Calculated properties

Na3Tl2Br5 in C2/m, #12 by DFT (PBEsol) => wavenumber of the lowest-lying optical phonon at the Brillouin zone centre (negative if imaginary) 28.02 cm-1
Zr2Ta2AlC3 in P3m1, #156, neutral Al vacancy defect (Vac_{Al}) (next to 6 Al and 6 Zr), supercell of 48 atoms by OFR2 => electronic density of states near the Fermi level (within about 0.4 eV) 0.421 states/eV per atom
VAl2Fe in Fmmm, #69 by DFT (r2SCAN) => electronic density of states near the Fermi level (within about 0.4 eV) 0.589 states/eV per atom, spin polarization ratio near the Fermi energy 11.57 %, largest on-site spin moment 2.377 Bohr magnetons
Sr2CN2F2 in P-3m1, #164, (11-20) face, 8.0 Å thick film by optB88-vdW => ionization potential 4.28 eV
Pb2Sn2Se3Te in Pmmm, Ga substituting for Sn, 1 in 8 by DFT (r2SCAN) (remark: doubtful) => energy of substitution 0.36 eV
GeSc2Te4 in I-4m2, #119, (100) face, 14.6 Å thick film by DFT (r2SCAN) => computed Eg (direct) 0.876 eV
wakefieldite (yttrium vanadate), Y-site W (W_{Y}), 1 in every 6 substituted by MS-PBEl (remark: doubtful: it includes the strain energy of another functional's geometry) => energy of substitution 8.99 eV
ordered Ba0.5Sr1.5Zn in P4mm, #99, Sr-site Zr (Zr_{Sr}) (13-fold site), 1 in every 12 substituted by PET-OMat-S (machine-learned potential) => energy of substitution 1.41 eV
Be2BO3F in R-3c, #167, B-site Si (Si_{B}), 1 in every 6 substituted by hybrid DFT (HSE06) => cell length a 4.462 Å, c lattice constant 24.97 Å, average of the 3 shortest interatomic distances from the doping site 1.623 Å, relative variation of the volume per atom 1.214 %
Cu2SnTe3 in Cm, #8, Sn-site Li (Li_{Sn}), 1 in every 5 substituted by SOGGA => electronic density of states near the Fermi level (within about 0.4 eV) 0.352 states/eV per atom
BaFeCoP2 in I-4m2, #119, neutral Co vacancy defect (Vac_{Co}), supercell of 25 atoms by HSE12 => electronic density of states near the Fermi level (within about 0.4 eV) 0.212 states/eV per atom
Ag2In in Pnma, neutral C interstitial, 24-atom cell by rev-vdW-DF2 => electronic density of states near the Fermi level (within about 0.4 eV) 0.281 states/eV per atom